Q: What does r2SCAN meta-GGA give for Si-site Mg at a perfect (undissociated) screw dislocation in elemental silicon (#227) (Burgers vector 1/2⟨110⟩, line along ⟨110⟩, core structure: glide set, reconstructed with a double period, one defect per 15.4 Å of line) (remark: not checked against measurements)?
A: The core-site defect level (0/-1) above bulk E$_{v}$ is 0.49 eV, the charge transition level ε(+1/0) in the bulk, relative to the VBM is 0.08 eV, the charge transition level ε(0/-1) in the bulk, relative to the VBM is 0.28 eV and the charge transition level ε(-1/-2) in the bulk, relative to the VBM is 0.60 eV.